Calculated properties

When a free-standing (111) slab of polar orthorhombic (Pca21) HfO2 with 4 cation layers (polar c axis, OH⁻ groups added to the positive face and H⁺ ions to the negative face, 1 of each per 45 Å² surface cell) is calculated with r2SCAN+rVV10 (remark: not checked against measurements), the polar displacement in the film's middle as a share of the bulk's (along the bulk's direction) is 106 %, the polar displacement of the cations relative to the anions in the film's middle (in-plane magnitude) is 0.239 Å and the polar displacement of the cations relative to the anions in the film's middle (toward the positive face) is 0.188 Å.
When a free-standing (011) film of 8 cation layers cut from polar orthorhombic (Pca21) ZrO2 (polar axis c, at +3% biaxial strain, with 1 × (OH⁻ added on the positive face and H⁺ added on the negative face) per 40 Å² cell) is calculated with r2SCAN+rVV10 (remark: not checked against measurements), the polar displacement in the film's middle as a share of the bulk's (along the bulk's direction) is 114 %, the polar displacement of the cations relative to the anions in the film's middle (in-plane magnitude) is 0.202 Å and the polar displacement of the cations relative to the anions in the film's middle (toward the positive face) is 0.201 Å.
We ran r2SCAN+rVV10 on a free-standing (011) slab of polar orthorhombic (Pca21) Hf0.5Zr0.5O2 with 8 cation layers (c as the polar axis, Hf layers alternating with Zr layers, 37 Å² surface cell with 2 H⁺ bound to the negative side and 2 OH⁻ to the positive side) (remark: not checked against measurements) and found that its polar displacement in the film's middle as a share of the bulk's (along the bulk's direction) is 193 %, its polar displacement of the cations relative to the anions in the film's middle (in-plane magnitude) is 0.386 Å and its polar displacement of the cations relative to the anions in the film's middle (toward the positive face) is 0.403 Å.